Calculated properties

Task: estimate the r2SCAN ΔSCF result for Ge on La's site next to a vacancy of O in hexagonal La2O3 (space group P-3m1) (charge +1, on the O site with 4 La at 2.37 to 2.45 Å, atom: O with 5 La at 2.41 to 2.77 Å, 3.5 Å from the defect) (remark: such values missed their lab check).
Answer: ΔE_B(O 1s) relative to the same site in the perfect lattice -0.15 eV, O 1s core-level binding energy shift relative to the average over O sites in the perfect crystal -0.42 eV, O 1s BE shift due to initial-state effects, relative to the same lattice site in the pristine bulk -0.22 eV and ΔE_B(O 1s) due to final-state effects (vs. the same site in the pristine host) 0.07 eV

Q: What does r2SCAN give for Nb on Hf's site next to Sr on Hf's site in monoclinic HfO2 (space group P21/c) (charge -1, atom: O with 1 Nb at 1.87 Å, 1 Hf at 2.11 Å and 1 Sr at 2.47 Å, 1.9 Å from the defect)?
A: The ground-state Bader charge of O is -1.18 e and the Bader charge difference Δq of O (defective minus pristine crystal) is 0.11 e.

Q: What does r2SCAN give for a Ga atom (bonded to 4 O and 1 H; to 4 O without the defect; 1.72 Å from the defect) at interstitial H (charge -1; as H on metal; nearest metals Ga at 1.6 Å, Ga at 1.7 Å, Ga at 2.7 Å, Ga at 3.1 Å and Ga at 3.1 Å) in amorphous InGaO_x (In/Ga = 1/5) (remark: not checked against measurements; a learned potential made the glass; usually not the lowest form at this charge; without the cell's charged background, about 0.2 eV higher per unit of positive charge; with the core hole its sign may differ)?
A: The initial-state chemical shift of the Ga 1s binding energy from its mean in the defect-free film is -0.20 eV and the Ga 1s BE shift (initial state only, same atom, defective minus pristine) is -0.35 eV.

Q: What does HSE06 ΔSCF on r2SCAN+rVV10 geometries give for an O atom (in C2H3O2; bonded to C, and to Ta of the surface) of reacted acetic acid (split into C2H3O2 (on Ta) and H (on O)) on amorphous Ta2O5 with a surface OH density of 4.7 nm⁻² (surface coverage 0.79 nm⁻²) (remark: not checked against measurements; one small patch, and a learned potential made the glass; the surface is metastable, as it has a lower form; other products may be lower)?
A: The O 1s core-level shift (CLS) from the line of O bound to C in gas-phase AcOH is -1.78 eV.

Task: estimate the r2SCAN+rVV10 result for the band of the rock of CH3 bonded to N (the 2nd highest in wavenumber of 3 such; 2 modes per cell) at the reacting site after the step O-Mo(NMe2)3* → O-MoH(NMe2)2* + MeN=CH2 (earlier: Mo(NMe2)4 binds at O-H and loses NMe2 as HNMe2) on (101) surface of α-cristobalite SiO2 with 4.9 Q³ silanols/nm² (cell area 1.6 nm²) (remark: such values missed their lab check in r2SCAN+rVV10; the product may have lower forms).
Answer: harmonic freq. (intensity-weighted avg.) 1130 cm⁻¹ and ω_harm (D in place of H) 913 cm⁻¹

Q: What does r2SCAN on HSE06 geometries give for the phosphorus–aluminum complex (P_Si–Al_Si) in zircon-type hafnium silicate (charge -1, spin 1/2, about C1 symmetry, nucleus: O with 1 P at 1.69 Å and 2 Hf at 2.11 to 2.17 Å, 1.69 Å from the atom with the most spin) (remark: this charge is never the stable one; in a test radical the isotropic part was over 25% off the all-electron value)?
A: The ¹⁷O Fermi contact term is -156 MHz and the anisotropic ¹⁷O hyperfine coupling constant b (A∥ = a + 2b) is -27.1 MHz.

Task: estimate the r2SCAN+rVV10 result for Ga2SeTe2 quintuple layer of α-In2Se3 type (Te-Ga-Te-Ga-Se from the top) (the polar form is the one with its fourfold metal below, lowest form kept from a search in a 1×2 cell, on the polar form's lattice, space group P1) (remark: not checked against measurements; rough, as the gap is nearly or fully closed; the polar form is unstable; only roughly relaxed, and may have returned to the polar or another known form).
Answer: size of the electrostatic potential jump across it 1.18 V and distance between the top and bottom atomic planes 7.23 Å

Task: estimate the rev-vdW-DF2 result for SiH2Cl2 adsorbed on Si-terminated MnP-type RhSi(011) (axes b < a < c) precovered with 4.4 PF3 per nm² (1.58 nm² cell) (remark: this method missed its lab check on clean surfaces; an adsorbed state may be short-lived).
Answer: shift in adsorption energy vs. the clean surface (positive if weaker) 0.16 eV

Task: estimate the r2SCAN result for the yttrium–carbon complex (Y_Zr–C_O) in HZO (space group Pc) (+1 charge state, polar o-phase, Hf and Zr ordered on alternate (001) planes, O site with O–Zr = 2.04–2.16 Å (×2) and O–Hf = 2.13 Å (×1)) (remark: such values missed their lab check, which had only other elements).
Answer: ΔE_B(Zr 3d) w.r.t. perfect bulk (initial-state approx., 1 atom, 3.0 Å from defect center) 0.26 eV

Q: What does r2SCAN give for Ta-substituted In2O3 (Ia-3, 1.56% of In atoms replaced, dopant density 4.8×10²⁰ cm⁻³) (periodic supercell, dopant charge state q = 0, site next to 6 O, undoped r2SCAN cell parameters, site point group 2, SOC not included) (remark: the same calculation in HSE06 missed its lab check; another form is close in energy, and other methods may prefer it)?
A: The ε_F − ε_v is 2.856 eV, the shift of the absorption edge to higher energy is 1.223 eV, the optical effective mass of the conduction electrons is 0.395 m₀ and the ħω_p is 1.83 eV.

Task: estimate the HSE06 on r2SCAN geometries result for Ge replacing C at the 90° Lomer dislocation in carbon (space group Fd-3m) (Burgers vector 1/2⟨110⟩, line along ⟨110⟩, glide plane (001), core structure: 5/7 ring, one defect per 10.1 Å of line) (remark: the same calculation in r2SCAN missed its lab check in Si; the crystal between the cell's cores is strongly sheared).
Answer: segregation energy to the dislocation with E_F at VBM + 0.03 eV, sign chosen so that positive means attraction 5.60 eV and segregation energy to the dislocation with E_F at VBM + 4.49 eV, sign chosen so that positive means attraction 5.60 eV

Task: estimate the B3LYP-D4/C-PCM with no outer waters result for [Cr(C6H5O7)(OH)(H2O)2]− in water (octahedral, quartet, ligand bound by 1 alcohol O and 2 carboxyl O, protonated at carboxyl O; ligand, in any protonation state: citrate).
Answer: O–H bond length for the most positively charged H 0.972 Å, zero-point energy 475.3 kJ/mol and CN_Cr 6